Compound, System, Method, Remark, Isotropic ¹⁷⁷Hf hyperfine coupling a [MHz], Axial ¹⁷⁷Hf hyperfine coupling b (A∥ = a + 2b) [MHz]
ferroelectric orthorhombic HfO₂, "O vacancy, charge -1, spin 1/2, on the O site with 4 Hf at a mean 2.18 Å, about C1 symmetry, nucleus: Hf with 6 O at 2.05 to 2.23 Å, 3.22 Å from the atom with the most spin", r²SCAN on HSE06 geometries, "hardly checked against measurements for such a metal; the electron may be partly the host's own; the orbital term is left out, and may be large; the isotropic part lacks core polarization", -1.09, 5.47